TaFePt2 (I4/mmm) was studied in MACE-MPA-0 (machine-learned potential), where its second-order elastic constant C44 equals 138.1 GPa, its polycrystalline Poisson's ratio ν (Hill average) equals 0.300, its polycrystalline longitudinal elastic wave velocity v_l equals 4.827 km/s, its S-wave velocity of the polycrystalline material equals 2.580 km/s and its Debye temperature Θ_D from the average sound velocity equals 347.9 K. Within GGA-PBEsol, a neutral native Si interstitial in Mg2IrSi2 (P4/mbm) (40-atom cell) is found to have a density of states N(E) averaged over approximately E_F ± 0.4 eV of 0.193 states/eV per atom.